DFT results

yttrium platinum germanide YPtGe3 (space group I4mm) | PBEsol | ΔHf -0.63 eV per atom
KNaMg2Si4O10F2 (space group C2/m) | SOGGA11 (remark: doubtful: it includes the strain energy of another functional's geometry) | ΔHf -2.54 eV per atom